{"compound": "Al(CH2CHCH2)I(ads) on NiAl(100) with Al termination", "method": "rev-vdW-DF2", "work function change on adsorption (one adsorbate per 1.0 nm²) [eV]": 0.08, "highest harmonic wavenumber of the adsorbate [cm-1]": 2937}
{"compound": "atomic I adsorbed on Al-terminated Al3Ta(110) precovered with 8.6 C per nm²", "system": "1.4 nm² cell", "method": "rev-vdW-DF2", "remark": "the surface itself rearranges; the layer rearranges into a lower form than its reference; the layer has a lower arrangement that the search missed; may include a further rebuilding of the surface", "work function change on adsorption [eV]": -0.12, "highest harmonic wavenumber of the adsorbate [cm-1]": 119}